Computed values

We ran SevenNet-l3i5 (machine-learned potential) on anatase (titanium dioxide) ((100) biaxial strain, ε = -3%) and found that its E<sub>strain</sub> is 19.73 meV atom⁻¹ and its avg. in-plane stress (+ = tension) is -9.715 GPa. When K2NiO2 [I4/mmm] (-3.6% biaxial strain in the (001) plane, other dimensions held) is calculated with PW91, the lowest zone-centre optic mode frequency (negative when imaginary) is 87.53 1/cm. When MnCoNi2 [Pmmm] (-1% uniaxial strain along [001]) is calculated with PW91, the magnetic moment per atom is 0.00 μB/atom. When Cu3Au-type VPt<sub>3</sub> is calculated with MACE-MPA-0 (machine-learned potential), the bulk modulus B<sub>0</sub> is 256 GPa. We ran PET-OMat-S (machine-learned potential) on Ga2AlN3 [P-3m1] and found that its c<sub>44</sub> is 122.1 GPa. We ran PBEsol+D3(BJ) on Mg<sub>2</sub>ZnHgSTe<sub>3</sub> [#25] ((001) biaxial strain, ε = +1%) and found that its calculated band gap is 0.58 eV. When Cu<sub>2</sub>Mn<sub>2</sub>PAs [#99] is calculated with PET-OMat-S (machine-learned potential), the enthalpy of formation is -0.11 eV per atom. When RhCu [#221] (at p = 12 GPa) is calculated with CHGNet 0.3.0 (machine-learned potential), the volume is 12.5 Å^3/atom. When Li4Mg2PbSn [R-3m] (+3% uniaxial strain along [0001], other dimensions held) is calculated with DFT-PBEsol, the density of states N(E) averaged over approximately E<sub>F</sub> ± 0.2 eV is 0.241 states/eV per atom. When TiSnS4 [P-3m1] (+1.6% biaxial strain in the (0001) plane) is calculated with r2SCAN+rVV10, the volume is 21.7 Å^3/atom. We ran HSE06@PBE on matlockite-type SrFBr [P4/nmm] (+5.4% shear strain between [001] and [110]) and found that its calculated band gap is 6.33 eV. When sodium barium orthovanadate [#156] is calculated with PBE+U, the cell length a is 5.873 Å and the unit-cell parameter c is 7.511 Å. We ran DFT-PBE on ScIn<sub>2</sub>GaO<sub>6</sub> [#187] (at p = 6 GPa) and found that its relative volume variation is -3.456 %. We ran PW91 on gold [#139] and found that its density of states N(E) averaged over approximately E<sub>F</sub> ± 0.4 eV is 0.307 states/eV per atom. We ran PET-MAD-S 1.6 (machine-learned potential) on TaNbS<sub>8</sub> [#89] and found that its shear modulus (VRH average) is 56.17 GPa, its Hill-averaged Young's modulus is 131.1 GPa, its c<sub>11</sub> is 173.2 GPa, its c<sub>12</sub> is 28.75 GPa, its c<sub>13</sub> is 9.78 GPa and its c<sub>33</sub> is 150.8 GPa. When GaAl<sub>2</sub>P<sub>2</sub>As [#44] (+3% shear deformation between [001] and [100]) is calculated with CHGNet 0.3.0+D3(BJ) (machine-learned potential), the lowest zone-centre optic mode frequency (negative when imaginary) is 63.14 1/cm. When RbCuTiN<sub>2</sub> [#115] (+1.5% [001] uniaxial strain, lateral dimensions fixed) is calculated with DFT-PBE, the calculated direct gap E<sub>g</sub>,dir is 1.285 eV. We ran DFT-PBEsol on Cu2FeSnS4 [Fmm2] (+1.5% uniaxial strain along [100], other dimensions held) and found that its avg. NN distance r<sub>NN</sub> is 2.290 Å, its shortest Fe nearest-neighbour distance is 2.253 Å and its distance from Fe to its farthest first-shell neighbor is 2.257 Å. We ran rev-vdW-DF2 on antimony trioxide [#227] and found that its lowest zone-centre optic mode frequency (negative when imaginary) is 56.39 1/cm. When Ru<sub>2</sub>Co<sub>3</sub>Au<sub>3</sub> [#99] (under uniaxial strain of +2% in the [100] direction) is calculated with MS2 (remark: doubtful: the cells may be in different spin or electronic states, so their differences needn't come from the stated change), the density of states N(E) averaged over approximately E<sub>F</sub> ± 0.2 eV is 0.765 states/eV per atom, the spin polarisation in the vicinity of the Fermi level is -22.31 % and the largest local magnetic moment (spin contribution) is 2.091 μB. When CdZn<sub>3</sub>Se<sub>4</sub> [#215] is calculated with DFT (LDA), the hole conductivity effective mass (directional harmonic mean) is 0.182 m_0. We ran DFT-PBEsol on theta-CuGa<sub>2</sub> ((001) biaxial strain, ε = +1.5%) (remark: without LO-TO splitting) and found that its highest Γ-point phonon frequency is 249 1/cm. We ran PET-OMat-S (machine-learned potential) on Cr<sub>4</sub>ZrVC<sub>4</sub> [#12] and found that its enthalpy of formation is -0.21 eV per atom. When Cu<sub>3</sub>Al<sub>5</sub> [#6] ((001) biaxial strain, ε = -3.6%) is calculated with DFT-PBE, the cell length a is 4.415 Å, the lattice constant b is 2.693 Å, the unit-cell parameter c is 9.754 Å, the D<sub>calc</sub> is 4.777 g/cm³, the avg. NN distance r<sub>NN</sub> is 2.589 Å and the shortest Al nearest-neighbour distance is 2.582 Å.